DFT results

mixed H/Cl-terminated Si(100)-(2×1), made from the one-H-per-dimer-atom surface by replacing 6.8 H per nm² with Cl, removal of one surface atom as SiCl2(g), 1.18 nm² surface cell | rev-vdW-DF2//r2SCAN+rVV10 (remark: not checked against measurements; an upper bound) | removal energy (at the easiest site found, with any ligands taken from the surface): 4.84 eV
(100)-(2×1) Si0.5Ge0.5 with one Cl on each dimer atom, removal of one surface atom as GeCl(g), 1.23 nm² surface cell | RPBE//r2SCAN+rVV10 (remark: not checked against measurements; an upper bound; one random arrangement of the alloy) | removal energy (at the easiest site found, with any ligands taken from the surface): 3.73 eV
initially bare Cu(110), after adsorbing 1.4 S per nm², removal of one surface atom as Cu(g), 0.72 nm² cell | rev-vdW-DF2//r2SCAN+rVV10 (remark: not checked against measurements; an upper bound) | removal energy (at the easiest site found, with any ligands taken from the surface): 3.90 eV